Computed values

SiH3SiH2SiH2 on Si-terminated TaSi2(10-12) with 11.8 preadsorbed Si atoms per nm² (1.53 nm² cell) was studied in r²SCAN+rVV10//rev-vdW-DF2 (remark: the same calculation in rev-vdW-DF2 missed its lab check on clean surfaces), where its formation energy (against SiH4(g) and H2(g)) equals -1.17 eV.
Within r²SCAN ΔSCF on r²SCAN+rVV10 geometries, a surface Ir atom (bonded to 9 Ir, and to C of the adsorbate; 0.1 Å above the adsorbate-free surface's top heavy atom) beside the adsorbed product of the step Ru(EtCp)2 → Ru(EtCp)* + EtCp* on bare Ir(111) (coverage 0.98 per nm²) (remark: its lab check passed, but had no case like this; the product may have lower forms) is found to have a core-level Ir 4f7/2 binding energy (from the Fermi level, calibrated to one measured line) of 60.49 eV, a core-level Ir 4f7/2 binding-energy shift (relative to the substrate's own line) of -0.32 eV, an initial-state part of the Ir 4f7/2 shift (relative to the substrate's own line) of -0.44 eV and a final-state (screening) part of the Ir 4f7/2 shift (relative to the substrate's own line) of 0.12 eV.
Within HSE06-D3(BJ)//r²SCAN+rVV10 with a ωB97M-V cluster correction, the reaction SnH3* + H* → SnH2* + H2(g) (elimination from an adsorbed fragment; the group's H leaves with the other site's H) at two bonded surface atoms (Si-SnH3 and Si-H) on otherwise H-covered Si(110) (1.25 nm² cell) (remark: not checked against measurements; the path's product lies well above the lowest) is found to have a reaction energy (to the separated products) of 2.07 eV, a reaction energy (to the adsorbed products, before desorption) of 1.95 eV and a desorption energy of the gaseous product of 0.12 eV.
Within r²SCAN, an O atom (bonded to 1 In, 2 Ga and 1 Zn; to 3 In and 1 Ga without the defect; 1.86 Å from the defect) at an O vacancy with one H 3.4 Å away (charge -1; as H on metal; the missing O was bonded to 3 In and 1 Ga; the metals nearest to the vacant site are Ga at 1.5 Å, Zn at 1.9 Å, Ga at 2.2 Å, Zn at 3.2 Å and Ga at 3.3 Å) in amorphous InGaZnO4 (remark: not checked against measurements; a learned potential made the glass; metals trap two of the electrons, and in HSE06 such forms are almost never as stable as charge +1; without the cell's charged background, about 0.2 eV higher per unit of positive charge; with the core hole its sign may differ) is found to have an initial-state O 1s binding-energy shift (relative to its element's mean in the defect-free film) of 0.48 eV and an initial-state O 1s binding-energy shift (relative to the same atom without the defect) of 0.29 eV.
The ligand transfer F* + SiCl3(CH3) → Cl* + SiFCl2(CH3), which hands Cl to a top Al atom (originally bonded to 5 F) on α-AlF3(01-12) at its fivefold site (1.92 nm² cell) was studied in RPBE//r²SCAN+rVV10 (remark: r2SCAN+rVV10 missed its lab check on barriers), where its activation barrier (from the adsorbed state) equals 0.81 eV, its transition-state energy (relative to the separated reactants) equals 1.05 eV and its reverse barrier (from the adsorbed products) equals 0.25 eV.
An ordered monolayer of the thiol C6H5F9S (R-SH → RS* + H*, R = 1H,1H,2H,2H-perfluorohexyl, H* on a surface anion) on anatase-type TiO2 with a clean exposed (101) plane (2.58 molecules per nm², 1 per cell) was studied in BEEF-vdW on rev-vdW-DF2 geometries (remark: this kind of calculation missed its lab check; such changes were mostly too negative; protons moved, so the layer isn't quite the equation's product), where its change in work function on coating (the step in the vacuum level, with no band bending) equals -0.58 eV.
The Y_Zr–Y_Zr complex in HZO in Pc (polar orthorhombic phase, Hf and Zr in alternate (001) planes, charge 0, atom: O with 1 Hf at 1.99 Å and 2 Y at 2.11 to 2.21 Å, 2.1 Å from the defect) was studied in PBEsol ΔSCF on r²SCAN geometries (remark: such values missed their lab check), where its core-level O 1s binding-energy shift (relative to the same site in the perfect crystal) equals -0.67 eV and its core-level O 1s binding-energy shift (relative to the mean over O's sites in the perfect crystal) equals -0.89 eV.
Within LC-ωPBE-D3(BJ)/SMD//B3LYP-D4, the aqueous cleavage of the Si-P bond of SiH2(OH)-PH2 (a cluster model of phosphorus-doped silicon) by HF with H3O⁺ (3 further explicit waters, etchant at 1 mol/L, its parts already together, an alternative to the lowest path found, direct path with no adduct) (remark: this method missed its lab check; rough, as a constrained structure stands in for a saddle) is found to have a Gibbs energy barrier at 25 °C (largest rise from the reactants or any minimum reached first) of 68.1 kJ/mol.
An O atom (bonded to 2 In and 2 Zn at 2.08 to 2.14 Å) in a-In–Ga–Zn–O with cation ratio In:Ga:Zn = 1:3:6 (defect-free, quenched sample 6) was studied in r²SCAN with semicore states (remark: such values missed their lab check; a learned potential made the glass), where its quadrupole coupling C_Q of ¹⁷O equals 3.37 MHz.
Within PBEsol on r²SCAN geometries, Sb solute in ditungsten carbide in P-31m (rich limits set by the pure elements or spontaneous vacancies, ignoring other compounds) (remark: not checked against measurements; a lower, disordered structure isn't counted; this route is in doubt) is found to have an equilibrium activation energy of diffusion as an interstitial, from its most stable site (W-rich) of 4.86 eV and an equilibrium activation energy of diffusion as an interstitial, from its most stable site (C-rich) of 4.97 eV.
Within r²SCAN+rVV10, RuO4 adsorbed on bare Al(111) (coverage 0.91 per nm², reacted: split into RuO3 (on Al) and O (on Al), 1 Ru-O bond opened) (remark: this method missed its lab check; other products may be lower) is found to have a reactive adsorption energy from the gas (negative if exothermic) of -8.47 eV.
Within r²SCAN, interstitial H at the Si core of the 90° Shockley partial in SiC in F-43m (Burgers vector 1/6⟨112⟩, line along ⟨110⟩, glide plane (111), core structure: glide set, with the double-period reconstruction, one defect per 12.3 Å of line) (remark: this method missed its lab check in Si) is found to have a binding energy to the dislocation (positive if they attract, Fermi level 0.52 eV above the valence band) of 1.47 eV and a binding energy to the dislocation (positive if they attract, Fermi level 1.72 eV above the valence band) of 0.74 eV.
Within r²SCAN, the Al_Zr defect in zirconium disilicide in Cmcm (rich limits set by the pure elements or spontaneous vacancies, ignoring other compounds) (remark: not checked against measurements) is found to have a solution energy (Zr-rich, Al from bulk Al) of 3.67 eV and a solution energy (Si-rich, Al from bulk Al) of 2.09 eV.
thermal ALD of CuAl2 on Al/Cu-terminated θ-CuAl2(101) from Cu(P(CH3)3)Cp, then Al(C2H5)3 (doses: 10 Pa for 2 s then 100 Pa for 10 s, with 5 s purges) was studied in a mean-field microkinetic model on RPBE//rev-vdW-DF2 (worse than guessing on published processes) (remark: this model missed its lab check; the precursor already loosens a ligand as it lands; the model has no sink for the precursor's carbon, so any that stays limits growth; saturation is unsure, as dense layers rebuild the surface; self-limited growth, off the film's composition, with solid C favoured), where its net Al growth per cycle (200 °C) equals 0.018 atoms/nm² and its net Cu growth per cycle (200 °C) equals 1.2 atoms/nm².
Within ωB97M-V//ωB97X-D3(BJ), the gas-phase dissociative ionization e⁻ + SiF3(NMe2) → SiF3 + NMe2⁺ (rearranged) + 2 e⁻ (remark: not checked against measurements) is found to have a thermochemical threshold energy at 0 K of 10.33 eV.
Within rev-vdW-DF2, the band of the N-H stretch of NH bonded to Hf and Si (one mode per cell) at the reacting site after the step N-H* + Hf(NMe2)4 → N-Hf(NMe2)3* + HNMe2 on NH2/NH-terminated amorphous Si3N4 (4.3 NH2/nm², 4.3 NH/nm²) (1.2 nm² cell) (remark: not checked against measurements; one small patch, and a learned potential made the glass; the product may have lower forms) is found to have an infrared intensity (per cell, field normal to the surface) of 0.5 km/mol.
The H_i–Al_Y complex in bixbyite yttrium oxide (charge +2, spin 1/2, on the Y site with 6 O at a mean 2.28 Å, about C1 symmetry, nucleus: Y with 6 O at 2.23 to 2.37 Å, 2.25 Å from the atom with the most spin) was studied in PBEsol on HSE06 geometries (remark: the isotropic part lacks core polarization), where its isotropic ⁸⁹Y hyperfine coupling a equals 7.26 MHz and its axial ⁸⁹Y hyperfine coupling b (A∥ = a + 2b) equals 0.13 MHz.
Within RPBE//rev-vdW-DF2, Hf(NH2)(HF)F2 adsorbed on the Hf/N-terminated HfN(100) surface (remark: the same calculation in rev-vdW-DF2 missed its lab check; some starts fell apart, so it may be short-lived) is found to have a formation energy (against Hf(s), HF(g), NH3(g) and H2(g)) of -4.78 eV.
Within LAK on r²SCAN geometries, a Ga atom (neighbours O at 1.87, 1.88, 1.90, 1.95 and 2.25 Å; nearest metal Ga at 2.89 Å; 2.99 Å from the defect) at an O vacancy with one H 2.9 Å away (charge 0; as H on metal; the missing O was bonded to 3 Ga; the metals nearest to the vacant site are Ga at 1.7 Å, Ga at 1.8 Å, Ga at 2.2 Å, Ga at 3.4 Å and Ga at 3.4 Å) in amorphous Ga-Zn oxide (Ga:Zn = 5:1) (remark: a learned potential made the glass; this form is never the stable one in HSE06) is found to have a net s spin on the atom (in its PAW sphere) of 0.005 electrons, a net p spin on the atom (in its PAW sphere) of 0.005 electrons and a net d spin on the atom (in its PAW sphere) of 0.001 electrons.
Si on In's site next to a vacancy of P in zinc-blende InP in F-43m (charge +1, spin 1/2, about Cs symmetry, nucleus: P with 4 In at 2.54 to 2.59 Å, 6.62 Å from the atom with the most spin, mean of 2 alike) was studied in PBEsol on HSE06 geometries (remark: the isotropic part lacks core polarization; in a test radical the isotropic part was over 25% off the all-electron value), where its isotropic ³¹P hyperfine coupling a equals 53.2 MHz and its axial ³¹P hyperfine coupling b (A∥ = a + 2b) equals 5.43 MHz.
The Y_Hf defect in hafnium oxide in Pca21 (charge 0, spin 1/2, about C1 symmetry, nucleus: Hf with 7 O at 2.05 to 2.20 Å, 3.18 Å from the atom with the most spin) was studied in DD-PBE0 on HSE06 geometries (remark: a lower, rearranged state exists; the defect's images may have set the spin's place; the electron may be partly the host's own), where its net spin on the atom (in its Voronoi cell) equals -0.006 electrons.
Within ωB97X-D3(BJ), the gas-phase abstraction Ru(CH2CHCH2)2(cod) + CH3 → Ru(cyclo[CH2CH2CHCHCH2CHCHCH])(CH2CHCH2)2 + CH4 (cod: 1,5-cyclooctadiene) is found to have an activation entropy at 298 K and 1 bar (from separated reactants, doublet path) of -129.6 J/(mol K) and a zero-point contribution to the activation enthalpy (from separated reactants, doublet path) of -3.4 kJ/mol.
Within HSE06 on r²SCAN+rVV10 geometries, zinc blende ZnS doped with 33.3% Mg on the cation sites (stress-free, one quasi-random Zn32Mg16S48 cell) (remark: not checked against measurements) is found to have an energy relative to the wurtzite phase of 2.9 meV per formula unit.
A Zn atom (bonded to 4 O; 3.64 Å from the defect) at interstitial H (charge -1; as H on metal; nearest metals Ga at 1.5 Å, Zn at 2.1 Å, Ga at 2.7 Å, Zn at 2.9 Å and Ga at 3.1 Å) in a-Ga-Zn-O (cation ratio Ga:Zn = 1:1) was studied in r²SCAN (remark: not checked against measurements; a learned potential made the glass; usually not the lowest form at this charge; without the cell's charged background, about 0.2 eV higher per unit of positive charge; with the core hole its sign may differ), where its initial-state Zn 1s binding-energy shift (relative to its element's mean in the defect-free film) equals 0.14 eV and its initial-state Zn 1s binding-energy shift (relative to the same atom without the defect) equals 0.00 eV.
The C_N–C_N complex in h-boron nitride (at the measured lattice, charge -1, spin 1/2, about C2v symmetry, nucleus: N with 3 B at 1.43 to 1.46 Å, 2.54 Å from the atom with the most spin, mean of 2 alike) was studied in PBEsol on HSE06 geometries, where its isotropic ¹⁴N hyperfine coupling a equals -0.21 MHz, its axial ¹⁴N hyperfine coupling b (A∥ = a + 2b) equals 0.94 MHz, its quadrupole coupling eQVzz/h of ¹⁴N equals -0.62 MHz and its net spin on the atom (in its Voronoi cell) equals 0.019 electrons.
Within ωB97M-V/C-PCM//B3LYP-D4, Al–O bond cleavage in Al(OH)2(H2O)-OAl(OH)2(H2O) (a cluster model of Al2O3) by HCl in aqueous solution (3 further explicit waters, etchant at 1 mol/L, its parts already together, a path on which the metal first binds the new group) (remark: this method missed its lab check; the vibrations don't confirm a saddle; includes the metal's uptake of water; the metal may hold too few waters; forms with a further bridge, which can be much lower, were left out) is found to have a Gibbs energy of the second transition state relative to the separated reactants (Al-O breaks, 25 °C) of -18.8 kJ/mol.
a bilayer of BiTeI (Te-Bi-I from the bottom) in AbC AbC stacking (sites lettered from the bottom, anions in capitals) was studied in HSE06-D3(BJ) on r²SCAN+rVV10 geometries (remark: not checked against measurements), where its electrostatic potential step (vacuum above minus below) equals -920.5 mV.
Pca2₁ Hf0.75Zr0.25O2 with 6.25% Al on cation sites, compensated by vacancies on 1.56% of O sites (stress-free, one quasi-random Hf23Zr7Al2O63 cell) was studied in HSE (remark: not checked against measurements), where its mean optical permittivity equals 4.39.
Within r²SCAN, interfacial diffusion of Pt along the Ti-terminated Ir(111)–TiN(111) coincidence boundary (matched at 16:13 surface cells, rotated by 13.9°, TiN strained by 0.8% and 0.8%) (remark: this method missed its lab check; an idealized interface; metastable, as the host can rebuild around the defect) is found to have a migration barrier of the pair of substitutional Pt and a vacancy on Ir sites (along [-101]) of 2.33 eV and a migration barrier of the pair of substitutional Pt and a vacancy on Ir sites (along [1-21]) of 2.33 eV.
Within r²SCAN+rVV10, Pca2₁ Hf0.5Zr0.5O2 with 3.12% Zn on cation sites, compensated by vacancies on 1.56% of O sites ((111) film at -2% biaxial strain, one quasi-random Zr16Hf15ZnO63 cell, uniform polarization reversal with oxygen crossing the cation planes, through Pbcm) is found to have a mean travel of the anions relative to the cations of 0.673 Å and an effective charge of an anion over its travel of -2.00 e.
Within r²SCAN, the Ni_Al defect in vanadium aluminum carbide in P63/mmc is found to have a magnetic moment of Ni of 0 μB, a relaxation volume of -2.0 Å³, a shortest Ni-V distance of 2.73 Å and a shortest Ni-Al distance of 2.77 Å.
A surface Mo atom (bonded to 10 Mo, and to Cl of the adsorbate; level with the adsorbate-free surface's top heavy atom; one of 7 alike) beside reacted NbCl5 (split into Cl2Nb (on Mo) and 3 × Cl (on Mo)) on bare Mo(110) surface (coverage 0.89 per nm²) was studied in PBEsol ΔSCF on r²SCAN+rVV10 geometries (remark: its lab check passed, but had no case like this; other products may be lower), where its core-level Mo 3d5/2 binding energy (from the Fermi level, calibrated to one measured line) equals 227.74 eV and its core-level Mo 3d5/2 binding-energy shift (relative to the substrate's own line) equals -0.16 eV.